First-principles data

B2Ca2O7Si (No. 113), O-site vacancy (V_{O}), Wyckoff site 8f, x = 0.08, y = 0.18, z = 0.81, optimal growth conditions for forming this defect by r2SCAN with HSE06 band edges (remark: further charges may be stable) → formation energy with Fermi level at valence band top (charge +2) -5.50 eV, formation energy with Fermi level at valence band top (charge +1) -1.40 eV, formation energy with Fermi level at valence band top (charge 0) 1.66 eV, formation energy with Fermi level at valence band top (charge -1) 7.84 eV, formation energy with Fermi level at valence band top (charge -2) 14.36 eV
CdIn4As4Se (R3m), Se on As's site, site 3a at 0 0 0.05, in the growth that favours it most by r2SCAN+rVV10 with HSE06 band edges (remark: Its formation energy is below zero at every Fermi level, so either the crystal takes up this defect in bulk, or a competing phase that would limit it isn't listed) → formation energy with Fermi level at valence band top (charge +1) -0.71 eV, formation energy with Fermi level at valence band top (charge 0) -0.28 eV
K2NiF4-type Ca2SiO4 (I4/mmm), As on Si's site, in the growth that favours it most by r2SCAN with HSE06 band edges → formation energy with Fermi level at valence band top (charge +1) -1.82 eV, formation energy with Fermi level at valence band top (charge 0) 2.45 eV, formation energy with Fermi level at valence band top (charge -1) 6.30 eV
orthorhombic strontium tin oxide (No. 62), Li dopant on a Sr site (Li_{Sr}), under the most favorable growth conditions for the defect by r2SCAN with HSE06 band edges → formation energy with Fermi level at valence band top (charge +1) 2.35 eV, formation energy with Fermi level at valence band top (charge 0) 2.60 eV, formation energy with Fermi level at valence band top (charge -1) 3.35 eV
rhombohedral lanthanum oxide fluoride (No. 166), O-site vacancy (V_{O}), under the most favorable growth conditions for the defect by r2SCAN with HSE06 band edges (remark: further charges may be stable) → formation energy with Fermi level at valence band top (charge +2) -7.28 eV, formation energy with Fermi level at valence band top (charge +1) -3.78 eV, formation energy with Fermi level at valence band top (charge 0) 0.84 eV
Cu2O7Sr4 (No. 14), C dopant on an O site (C_{O}), Wyckoff position 4e at (0.0, 0.51, 0.77), chemical potentials fixed by the host's decomposition products by r2SCAN with HSE06 band edges (remark: further charges may be stable) → formation energy with Fermi level at valence band top (charge +2) 4.79 eV
wurtzite-kesterite CZSiS, Zn-site vacancy (V_{Zn}), under the most favorable growth conditions for the defect by r2SCAN with HSE06 band edges (remark: further charges may be stable) → formation energy with Fermi level at valence band top (charge +2) 3.05 eV, formation energy with Fermi level at valence band top (charge -1) 2.54 eV, formation energy with Fermi level at valence band top (charge -2) 3.02 eV
ordered BaHf0.5Ti0.5O3 (No. 99), K dopant on a Ba site (K_{Ba}), under the most favorable growth conditions for the defect by r2SCAN with HSE06 band edges (remark: further charges may be stable) → formation energy with Fermi level at valence band top (charge -1) 1.78 eV
YCuSe2 (C2/m), Mg on Cu's site, in the growth that favours it most by r2SCAN with HSE06 band edges → formation energy with Fermi level at valence band top (charge +1) 0.16 eV, formation energy with Fermi level at valence band top (charge 0) 2.07 eV
BiCaO3 (No. 14), Bi-site vacancy (V_{Bi}), 2a site (0, 0, 0), in equilibrium with the host's decomposition products by r2SCAN with HSE06 band edges (remark: further charges may be stable; The perfect crystal gains by a distortion that a defect or a carrier set off in another calculation, so it is probably unstable at 0 K, and these numbers are for the undistorted form) → formation energy with Fermi level at valence band top (charge +3) -0.70 eV, formation energy with Fermi level at valence band top (charge +1) 0.66 eV, formation energy with Fermi level at valence band top (charge -1) 1.87 eV
MgCN2 (P63/mmc), Al on Mg's site, in the growth that favours it most by r2SCAN with HSE06 band edges (remark: further charges may be stable) → formation energy with Fermi level at valence band top (charge +1) -0.35 eV, formation energy with Fermi level at valence band top (charge 0) 3.09 eV, formation energy with Fermi level at valence band top (charge -1) 7.02 eV
anti-CdCl2-type dicesium oxide, K dopant on a Cs site (K_{Cs}), under the most favorable growth conditions for the defect by r2SCAN+rVV10 with HSE06 band edges → formation energy with Fermi level at valence band top (charge 0) 0.23 eV, formation energy with Fermi level at valence band top (charge -1) 2.50 eV, formation energy with Fermi level at valence band top (charge -2) 5.55 eV
kesterite copper magnesium tin selenide, Mg-site vacancy (V_{Mg}), under the most favorable growth conditions for the defect by r2SCAN with HSE06 band edges (remark: further charges may be stable) → formation energy with Fermi level at valence band top (charge +1) 1.92 eV, formation energy with Fermi level at valence band top (charge 0) 1.74 eV, formation energy with Fermi level at valence band top (charge -1) 1.96 eV, formation energy with Fermi level at valence band top (charge -2) 2.25 eV
BaMgO2 (No. 129), Mg antisite on the Ba site (Mg_{Ba}), under the most favorable growth conditions for the defect by r2SCAN with HSE06 band edges → formation energy with Fermi level at valence band top (charge 0) 1.83 eV, formation energy with Fermi level at valence band top (charge -1) 6.30 eV
B2C2Mg (No. 64), H at an interstitial site (H_{i}), under the most favorable growth conditions for the defect by r2SCAN with HSE06 band edges → formation energy with Fermi level at valence band top (charge +1) 0.44 eV, formation energy with Fermi level at valence band top (charge -1) 3.08 eV
Bi4SnS7 (P-3m1), S vacancy, site 2d at 1/3 2/3 0.92, in the growth that favours it most by r2SCAN+rVV10 with HSE06 band edges (remark: further charges may be stable) → formation energy with Fermi level at valence band top (charge +2) -1.10 eV, formation energy with Fermi level at valence band top (charge +1) -0.03 eV, formation energy with Fermi level at valence band top (charge 0) 1.04 eV